Calculated properties

Crystal; Symmetry; Method; Result
LaMgIr; Pnma; r²SCAN; "field gradient Vzz (La) -3.40 ×10²¹ V/m²; field gradient's asymmetry (La) 0.95; quadrupole coupling size (La) 16.9 MHz; highest NQR line (La) 3.27 MHz; field gradient Vzz (Mg) -0.47 ×10²¹ V/m²; field gradient's asymmetry (Mg) 0.55"
orthorhombic YNiCu; Pmma, #51; r²SCAN; states at the Fermi level 0.68 per eV per atom